DFT results

* MgY$_4$Te$_5$ (space group I4/m): r²SCAN lattice parameter a 9.720 Å, c-axis lattice parameter 6.099 Å
* NaZnSeH (space group R-3m), substitutional Au impurity at the Zn site, 1 in 8: r²SCAN lattice parameter a 3.993 Å, c-axis lattice parameter 32.04 Å, relative change in mean atomic volume 0.575 %
* Ga$_4$BNP$_4$ (space group Cm): r²SCAN lattice parameter a 11.71 Å, unit-cell parameter b 3.608 Å, c-axis lattice parameter 8.875 Å
* ordered Cd$_{0.5}$Hg$_{0.25}$Zn$_{0.25}$Te (space group P-42m), substitutional Al impurity at the Hg site, 1 in 4: r²SCAN lattice parameter a 6.454 Å, c-axis lattice parameter 6.444 Å, average distance from the dopant site to its 4 nearest neighbors 2.672 Å, relative change in mean atomic volume 0.100 %
* MgSb4Te7 (space group P-3m1): r²SCAN+D3(BJ) lattice parameter a 4.278 Å, c-axis lattice parameter 24.02 Å
* Y$_8$AuGe$_5$ (space group I-4), substitutional Ga impurity at the Ge site (site 1 of 2), 1 in 10: r²SCAN lattice parameter a 8.831 Å, c-axis lattice parameter 8.924 Å, average distance from the dopant site to its 8 nearest neighbors 3.068 Å, relative change in mean atomic volume 0.273 %
* YFeIrSi$_2$ (space group I-4m2): r²SCAN lattice parameter a 4.019 Å, c-axis lattice parameter 9.690 Å
* RhCoNiAl (space group I-4m2): r²SCAN lattice parameter a 3.739 Å, c-axis lattice parameter 7.023 Å
* Pd$_6$SnSb$_2$ (space group P-62m): r²SCAN lattice parameter a 7.473 Å, c-axis lattice parameter 3.196 Å, crystal density 10.75 g/cc, mean NN distance 2.695 Å, separation of the closest pair of atoms 2.644 Å
* Pd$_2$AgZn (space group Fm-3m), substitutional Co impurity at the Pd site, 1 in 16: r²SCAN lattice parameter a 6.207 Å
* PbCdSn2Se4 (space group P-1): r²SCAN lattice parameter a 4.246 Å, unit-cell parameter b 7.292 Å, c-axis lattice parameter 7.409 Å
* UReB3 (space group P63/mmc), Sc substituting for U, 1 in 12: r²SCAN lattice parameter a 5.057 Å, c-axis lattice parameter 5.087 Å, average distance from the dopant site to its 12 nearest neighbors 2.637 Å, relative change in mean atomic volume -0.371 %
* Ga2Se2Te (space group I41md), Ag substituting for Ga, 1 in 12: r²SCAN lattice parameter a 7.324 Å, c-axis lattice parameter 10.92 Å, average distance from the dopant site to its 4 nearest neighbors 2.659 Å, relative change in mean atomic volume 0.365 %
* Cu$_2$AlBSe$_4$ (space group I-4), substitutional Ni impurity at the B site, 1 in 4: r²SCAN lattice parameter a 5.449 Å, c-axis lattice parameter 10.59 Å, average distance from the dopant site to its 4 nearest neighbors 2.322 Å, relative change in mean atomic volume 2.318 %
* Cu$_2$CdSiSe$_4$ (space group I-42m): r²SCAN lattice parameter a 5.739 Å, c-axis lattice parameter 10.89 Å
* BeZn$_3$Se$_4$ (space group R3m): r²SCAN lattice parameter a 3.921 Å, c-axis lattice parameter 38.51 Å